First-principles data

- Nb2MnFe3 (space group P63/mmc): DFT (PBEsol) ΔHf -0.18 eV atom⁻¹
- Lu (space group P63/mmc): r2SCAN+rVV10 highest magnetic moment on any atom 0.32 μB, magnetic polarization J 0.23 T, absolute value of the spin polarization at EF 7 %, energy of the lowest non-ferromagnetic order relative to the ferromagnetic state 11 meV per magnetic atom
- Bi3Cu4ScW8O32 (space group P-1), (1 0 0) slab: r2SCAN meta-GGA surface energy σ 0.50 J/m2
- TiSe2 (space group Fd-3m), (100) surface: RPBE E_ads(H) from RPBE 0.02 eV